[GGA-PBEsol] K2TlVSe4 [I-42m] (remark: doubtful): harmonic mean of the directional hole effective masses = 0.885 m_e
[GGA-PBEsol] Hg2SiSe4 [I-4]: C33 = 42.28 GPa, C44 = 20.87 GPa, frequency of the highest optical mode at Γ in the computed cell = 415.1 cm⁻¹, νH = 0.278, polycrystalline longitudinal sound velocity = 2.932 km/s, polycrystalline transverse sound velocity = 1.627 km/s
[GGA-PBEsol] Ga2Te3 [I41md], +1.5% equibiaxial strain in (001): V/N = 35.3 Å3/atom
[GGA-PBEsol] half-Heusler TaRhSn: V/N = 19.1 Å3/atom